MgO (space group No. 225), lithium–nitrogen complex (Li_Mg–N_O), charge -1, spin 1/2, about C4v symmetry, nucleus: Mg with 5 O at 2.06 to 2.11 Å and 1 N at 2.14 Å, 2.14 Å from the atom with the most spin
functional: r²SCAN on HSE06 geometries
e²qQ/h for ²⁵Mg: 2.02 MHz
net spin within the atom's Voronoi cell: 0.047 electrons